First-principles data

crystal & case & method & remark & shortest Ge–Ge bond [Å] & d_max(Ge–Ge) [Å] & substrate–adsorbate bond distance d(Ge–N) [Å] \\
\hline
bare Ge(100) in the p(2×2) buckled-dimer reconstruction & surface Ge atom (bonded to 3 Ge, and to N of the adsorbate; 0.6 Å below the adsorbate-free surface's top heavy atom; one of 2 alike) beside intact adsorbed HfCp(NMe2)3, surface coverage 0.78 nm⁻² & r2SCAN+rVV10 & partly dissociated, with a bond stretched by over 18% & 2.46 & 2.49 & 2.04 \\